DFT results

formula, space group, system, theory, "Cd site-projected magnetic moment inside the PAW augmentation sphere, defect charge +4 [Bohr magnetons]", "Cd site-projected magnetic moment inside the PAW augmentation sphere, defect charge +3 [Bohr magnetons]", "Cd site-projected magnetic moment inside the PAW augmentation sphere, defect charge +1 [Bohr magnetons]"
tungsten oxide (WO3), #14, cadmium atom occupying a tungsten lattice site, DFT (r2SCAN), 0.01, 0.00, 0.02